Simulation summary

gas-phase reaction AsEtCl2 → AsCl2 + Et | PBE0-D3(BJ) | As-C bond length to the leaving ligand in the reactant: 1.962 Å | summed Wiberg-Mayer bond order to the departing ligand: 0.95 | relaxed force constant of the bond that breaks: 227 N/m | Q_Bader(L), L = leaving ligand, reactant geometry: -0.19 e | bond snapping energy (electronic, unrelaxed fragments): 289 kJ/mol